Calculated properties

At the r2SCAN+SOC level, HgP2 [P-3m1] shows a VB spin splitting of 0.00 meV, a spin-splitting coefficient αVB of 0.00 eV Å, a conduction band spin-splitting energy of 0.00 meV and a linear spin-splitting coefficient of the conduction band of 0.00 eV Å.
According to DFT (r2SCAN), In3ZnZr2 [Cmmm, orthorhombic] has a bulk modulus K of 95 GPa.
According to DFT (r2SCAN), GaMg3Sr2 [R-3m, rhombohedral] has a shear modulus G of 20.6 GPa, an elastic modulus of 50.6 GPa, a Poisson's ratio of 0.23, a D_calc of 3.08 g/cm³, a hydrostatic bulk modulus of 30.8 GPa and an elastic anisotropy index Aᵁ of 0.25.
According to DFT (r2SCAN), TcHfSr2O6 [Fm-3m, cubic] has a main component Vzz of the EFG tensor at Sr of -0.017 ×10²¹ V/m², an EFG asymmetry parameter η at the Sr site of 0.00, a size of the Sr NMR quadrupolar coupling CQ of 0.124 MHz, a highest ν_NQR(Sr) of 0.021 MHz, a main component Vzz of the EFG tensor at Hf of -0.36 ×10²¹ V/m² and an EFG asymmetry parameter η at the Hf site of 0.00.
At the DFT (r2SCAN) level, In3Pd13 [Amm2, orthorhombic] shows a Pd-4d N(EF) per eV per Pd atom of 0.52, an In-5s N(EF) per eV per In atom of 0.11 and an In-5p N(EF) per eV per In atom of 0.22.
According to DFT (r2SCAN), CsAgAc2F8 [P2/m] has a me* (2° from a*) of 0.70 m0, a b-axis electron effective mass of 0.72 m0 and an effective electron mass at 2° to the c direction of 0.81 m0.
At the hybrid DFT (HSE06) level, RbCaTaS4 [P21/m] shows a calculated minimum direct band gap of 3.43 eV, a calculated band-gap energy (incl. SOC) of 3.37 eV and a calculated Eg^dir (with SOC) of 3.43 eV.
According to DFT (r2SCAN), ZnTa [P4/mmm, tetragonal] has an average Ta Bader charge of 0.37 e and an average Zn Bader charge of -0.37 e.
At the DFT (r2SCAN) level, AlGaNbTi [Pmmm, orthorhombic] shows a shear modulus G of 67.3 GPa, an elastic modulus of 174 GPa, a Poisson's ratio of 0.30, a D_calc of 6.16 g/cm³, a hydrostatic bulk modulus of 142 GPa and an elastic anisotropy index Aᵁ of 2.8.
According to DFT (r2SCAN), tetragonal CeC2 has an unscreened plasma energy of the conduction electrons of 3.20 eV, a minimum unscreened plasma energy over polarizations of 2.55 eV, a localised surface plasmon Q factor (−ε1/ε2) for 633 nm light of 0.65, a solar absorptance αs (opaque) of 38 %, a luminous transmittance of a 10 nm thick film of 49 % and an average interband contribution to Im(ε) in the 800–2500 nm range of 37.
According to hybrid DFT (HSE06), SnGa6Te10 [C2, monoclinic] has a calculated band gap Eg of 1.25 eV.
At the DFT (r2SCAN) level, TaZr5Ge4 [P4/m, tetragonal] shows an enthalpy of formation of -0.83 eV/atom.